Computed values

Crystal	Symmetry	System	Method	Theoretical Eg [eV]	experiment
Sn2Ge5Si	P3m1, No. 156	-	hybrid DFT (HSE06)	0.00	-
ScInSe2	R-3m, No. 166	-	r2SCAN50	2.40	-
Nb2IrCo3	R-3m	-	HISS	0.00	-
Cd5SSe3Te	R3m, No. 160	-	hybrid DFT (HSE06)	0.80	-
YRuCu	Imma, No. 74	-	HISS	0.00	-
Li2CaI4	C2/m, No. 12	-	hybrid DFT (HSE06)	5.08	-
Al2GeSe	I-42d, No. 122	+3% biaxial strain in the (001) plane, other dimensions held	DFT (r2SCAN)	1.62	-
V3In	Cmmm	-	HSE12s	0.00	V3In (phase not stated): band gap 0 eV (a metal, no gap)
NiSn	P6_3/mmc, No. 194	-	hybrid DFT (HSE06)	0.00	-
tetragonal silicon disulfide	-	+1.5% uniaxial strain along [110]	HSE12s	4.34	-
delta-AuSn	P63/mmc	-	hybrid DFT (HSE06)	0.00	band gap 0 eV (B8_1, a metal, no gap)
InAl4P3As2	Imm2	-	rMGGAC	2.18	-
MgHg6Te7	R3m, No. 160	-1.6% uniaxial strain along [0001]	HISS	0.52	-
ZrMo2O8 (zirconium molybdate)	C2/m, No. 12	-	r2SCAN+rVV10	3.31	-
AgCuCdSnSe2S2	P1	-	r2SCAN+rVV10	0.23	-
Hf3SiO8	Immm	-	DD-r2SCANH	5.40	-
Cd2Zn2STeSe2	Amm2, No. 38	-	hybrid DFT (HSE06)	1.09	-
Li2Ca4PNSe2	I4/mmm	-	DD-RSH-CAM	2.39	-
SrCaCl4	Cmmm, No. 65	-	evGW@r2SCAN	9.48	-
Zn4SeS2Te	Cm, No. 8	+3.6% uniaxial strain along [100]	hybrid DFT (HSE06)	1.53	-
Ti4AsSiN2	P-6m2, No. 187	-	hybrid DFT (HSE06)	0.00	-
Sc2AlN3	I4/mmm	+1% biaxial strain in the (001) plane	DFT (PBEsol)	0.19	-
Pb2AlTaO6	Fm-3m, No. 225	at 3 GPa	hybrid DFT (HSE06)	3.77	-
CsKPH	P3m1, No. 156	-	DFT (r2SCAN)	1.29	-
ZrHf2S2Se4	P3m1	-	HSE06+D3(BJ)	0.88	-
Ta2MoN3	R32, No. 155	+2% uniaxial strain along [0001], other dimensions held	rev-vdW-DF2	0.00	-
Rh2Cu3	R-3m	+1.5% biaxial strain in the (0001) plane	HSE03	0.00	-
TiTaV2Ge2	P4mm, No. 99	-	MS-B86bl	0.00	-
VWCN	P3m1, No. 156	-	hybrid DFT (HSE06)	0.00	-
MgZn3Se4	Pm, No. 6	-	hybrid DFT (HSE06)	2.64	-
MgCd3SeTe3	R3m	-	r2SCAN+D4	1.35	-
LaZn2Ge2	P-3m1, No. 164	-	DFT (PBEsol)	0.00	-